DFT results

[HSE06] RuNi₄ (#87), (110) surface, film 11.9 angstroms in thickness: E_vac − EF = 4.7 eV